Compound & System & Theory & Remark & Result \\
\hline
bare Co(0001) & reaction Ru(EtCp)2 → Ru(EtCp)* + EtCp* (Ru(EtCp)2 = bis(ethylcyclopentadienyl)ruthenium) at a full inhibitor layer of trimethoxy(propyl)silane (bound by Si(nPr)(OMe)3 → SiC6H15O3* + ½ H2; 1.4 per nm²), less one molecule per cell,, 1.47 nm² cell & optB88-vdW//r2SCAN+rVV10 & not checked against measurements; from a constrained structure, not a true saddle & E$_{TS}$ relative to the separated reactants 0.42 eV; TS energy on the inhibited surface relative to that on the uninhibited surface, each at its best site 0.87 eV \\
wurtzite-structure (B4) CoO(0001) with 5.7 bridging OH per nm², standing in for the native oxide of cobalt & reaction Ru(PhEt)(Et-chd) → C16H21Ru* + H* (by C-H scission, and then H2O leaves to the gas, taking the surface's OH with it; Ru(PhEt)(Et-chd) = (1-ethyl-1,4-cyclohexadiene)(ethylbenzene)ruthenium), 1.40 nm² supercell & r2SCAN+rVV10 & this method missed its lab check on barriers; a lower path may exist & E$_{TS}$ relative to the separated reactants 0.22 eV \\
clean copper (100) surface & reaction Ru(EtCp)2 → C14H17Ru* + H* (by C-H scission; Ru(EtCp)2 = bis(ethylcyclopentadienyl)ruthenium) at a full inhibitor layer of butanethiol (bound by BuSH → C4H9S* + ½ H2; 5.9 per nm²), less one molecule per cell,, 1.01 nm² supercell & rev-vdW-DF2//r2SCAN+rVV10 & not checked against measurements; a higher saddle may lie on the way; the reference layer relaxed to a lower form & E$_{TS}$ relative to the separated reactants 1.94 eV; TS energy on the inhibited surface relative to that on the uninhibited surface, each at its best site 1.66 eV \\
amorphous SiO$_2$ film surface with an areal OH density of 4.1/nm² & reaction O-H* + RuCpEt(CO)2 → O-Ru(C5H5)(CO)2* + C2H6 (RuCpEt(CO)2 = dicarbonyl(cyclopentadienyl)(ethyl)ruthenium) at a full inhibitor layer of acetic acid (bound by AcOH + OH* → C2H3O2* + H2O; 3.4 per nm²), less one molecule per cell,, 1.45 nm² supercell & rev-vdW-DF2//r2SCAN+rVV10 & not checked against measurements; one patch of a glass that a learned potential made; the slab has a lower form & E$_{TS}$ relative to the separated reactants 0.95 eV; E$_{TS}$ − E$_{IS}$, with the adsorbed state as initial state (IS) 1.56 eV; TS energy on the inhibited surface relative to that on the uninhibited surface, each at its best site 0.80 eV; E(adsorbed products) − E(separated reactants) -0.64 eV; reaction energy between isolated reactants and isolated products -0.37 eV \\
clean ruthenium (0001) surface & reaction CoCp2 → C10H9Co* + H* (by C-H scission; CoCp2 = bis(cyclopentadienyl)cobalt) at a full inhibitor layer of acetylacetone (enol) (bound by Hacac → C5H7O2* + ½ H2; 2.5 per nm²), less one molecule per cell,, 1.57 nm² supercell & rev-vdW-DF2//r2SCAN+rVV10 & not checked against measurements & E$_{TS}$ relative to the separated reactants -0.88 eV; E$_{TS}$ − E$_{IS}$, with the adsorbed state as initial state (IS) 0.21 eV; TS energy on the inhibited surface relative to that on the uninhibited surface, each at its best site 0.55 eV; E(adsorbed products) − E(separated reactants) -1.27 eV \\
bare amorphous HfO$_2$ substrate & reaction [C6H6N]* + Ru(tmm)(CO)3 → [C6H6N]Ru(tmm)(CO)2* + CO (Ru(tmm)(CO)3 = tricarbonyl(trimethylenemethane)ruthenium) at a full inhibitor layer of aniline (bound by aniline → C6H6N* + H*; 1.7 per nm²), less one molecule per cell,, 1.19 nm² supercell & ωB97M-V//r2SCAN+rVV10 & not checked against measurements; an unconfirmed saddle; one patch of a glass that a learned potential made; the reference layer relaxed to a lower form & E$_{TS}$ relative to the separated reactants 0.46 eV; E$_{TS}$ − E$_{IS}$, with the adsorbed state as initial state (IS) 1.59 eV \\
clean platinum (111) surface & reaction Ru(cymene)(chd) → Ru(chd)* + cymene* (Ru(cymene)(chd) = (1,3-cyclohexadiene)(p-cymene)ruthenium), 1.07 nm² supercell & RPBE//r2SCAN+rVV10 & r2SCAN+rVV10 missed its lab check on barriers; from a constrained structure, not a true saddle; its electronic state is in doubt & E$_{TS}$ relative to the separated reactants 1.02 eV \\
clean tungsten (110) surface & reaction SiH3(NSi2H6) → SiH2(NSi2H6)* + H* at a full inhibitor layer of butanethiol (bound by BuSH → C4H9S* + ½ H2; 6.1 per nm²), less one molecule per cell,, 1.48 nm² supercell & rev-vdW-DF2//r2SCAN+rVV10 & not checked against measurements; other bonds change too; the reference layer relaxed to a lower form; the top may be a constrained point on the way into the layer & E$_{TS}$ relative to the separated reactants 0.04 eV; TS energy on the inhibited surface relative to that on the uninhibited surface, each at its best site 6.03 eV \\
bare TiN(100) & reaction [C2H3O2]* + Ru(cymene)(chd) → [C2H3O2]Ru(cymene)* + chd (Ru(cymene)(chd) = (1,3-cyclohexadiene)(p-cymene)ruthenium) at a full inhibitor layer of acetic acid (bound by AcOH → C2H3O2* + ½ H2; 5.6 per nm²), 1.78 nm² cell & r2SCAN+rVV10 & not checked against measurements; from a constrained structure, not a true saddle; its electronic state is in doubt & E$_{TS}$ relative to the separated reactants 4.45 eV; E$_{TS}$ − E$_{IS}$, with the adsorbed state as initial state (IS) 5.13 eV \\
clean molybdenum (110) surface & reaction Al(iBu)3 → Al(iBu)2* + iBu* (Al(iBu)3 = triisobutylaluminium) at a full inhibitor layer of aniline (bound by aniline → C6H6N* + ½ H2; 2.6 per nm²), 1.54 nm² supercell & r2SCAN+rVV10 & not checked against measurements; from a constrained structure, not a true saddle & E$_{TS}$ relative to the separated reactants 3.03 eV; E$_{TS}$ − E$_{IS}$, with the adsorbed state as initial state (IS) 4.18 eV; TS energy on the inhibited surface relative to that on the uninhibited surface, each at its best site 5.95 eV \\
a-MoO$_3$ surface (4.1 OH nm⁻²) representing the native oxide of molybdenum & reaction Ru(tmm)(CO)3 → Ru(tmm)(CO)2* + CO (Ru(tmm)(CO)3 = tricarbonyl(trimethylenemethane)ruthenium) at a full inhibitor layer of butanethiol (bound by BuSH + OH* → C4H9S* + H2O; 4.1 per nm²), 1.46 nm² supercell & rev-vdW-DF2//r2SCAN+rVV10 & not checked against measurements; an unconfirmed saddle; one patch of a glass that a learned potential made & E$_{TS}$ relative to the separated reactants 2.15 eV; E$_{TS}$ − E$_{IS}$, with the adsorbed state as initial state (IS) 2.80 eV; TS energy on the inhibited surface relative to that on the uninhibited surface, each at its best site 1.29 eV \\
disordered RuO2 layer on Ru(0001), with 3.8 OH per nm² (a model of ruthenium's native oxide) & reaction Hf(NMe2)4 → C8H23HfN4* + H* (by C-H scission; Hf(NMe2)4 = tetrakis(dimethylamido)hafnium) at a full inhibitor layer of bis(dimethylamino)dimethylsilane (bound by SiMe2(NMe2)2 + H* → SiC4H12N* + C2H7N; 1.9 per nm²), 1.57 nm² cell & r2SCAN+rVV10 & not checked against measurements; one patch of a glass that a learned potential made & E$_{TS}$ relative to the separated reactants -0.19 eV; E$_{TS}$ − E$_{IS}$, with the adsorbed state as initial state (IS) 0.95 eV; TS energy on the inhibited surface relative to that on the uninhibited surface, each at its best site 2.12 eV; E(adsorbed products) − E(separated reactants) -2.27 eV \\
amorphous Si$_3$N$_4$ with surface densities of 4.3 NH$_2$ and 4.3 NH per nm² & reaction N-[C6H12BO2]* + Hf(NMe2)4 → N-Hf(NMe2)3* + [C6H12BO2]NMe2 (Hf(NMe2)4 = tetrakis(dimethylamido)hafnium) at a full inhibitor layer of pinacolborane (bound by HBpin + H* → BC6H12O2* + H2; 1.7 per nm²), less one molecule per cell,, 1.16 nm² supercell & r2SCAN+rVV10 & not checked against measurements; its edge-sharing tetrahedra may be unusually reactive; one patch of a glass that a learned potential made; the slab has a lower form & E$_{TS}$ relative to the separated reactants 1.09 eV; E(adsorbed products) − E(separated reactants) 0.30 eV; reaction energy between isolated reactants and isolated products -0.60 eV \\
hydroxylated m-ZrO$_2$($\bar{1}$11) slab carrying 4.5 bridging OH per nm² & reaction [C4H10O3P]H* + Hf(NMe2)4 → [C4H10O3P]Hf(NMe2)3* + HNMe2 (Hf(NMe2)4 = tetrakis(dimethylamido)hafnium) at a full inhibitor layer of butylphosphonic acid (bound by BuPO3H2 + OH* → PC4H10O3* + H2O; 4.5 per nm²), less one molecule per cell,, 1.33 nm² supercell & HSE06-D3(BJ)//r2SCAN+rVV10 & not checked against measurements; the reference layer relaxed to a lower form; the top may be a constrained point on the way into the layer & E$_{TS}$ relative to the separated reactants -0.65 eV; E$_{TS}$ − E$_{IS}$, with the adsorbed state as initial state (IS) 0.25 eV \\
bare C54-phase TiSi$_2$(001) & reaction MoCl5 → MoCl4* + Cl* at a full inhibitor layer of bis(dimethylamino)dimethylsilane (bound by SiMe2(NMe2)2 → SiC4H12N* + C2H6N*; 1.3 per nm²), less one molecule per cell,, 1.57 nm² supercell & optB88-vdW//r2SCAN+rVV10 & not checked against measurements; its electronic state is in doubt; the slab has a lower form & E$_{TS}$ relative to the separated reactants -7.32 eV; E$_{TS}$ − E$_{IS}$, with the adsorbed state as initial state (IS) 0.08 eV; TS energy on the inhibited surface relative to that on the uninhibited surface, each at its best site -0.52 eV; E(adsorbed products) − E(separated reactants) -7.62 eV \\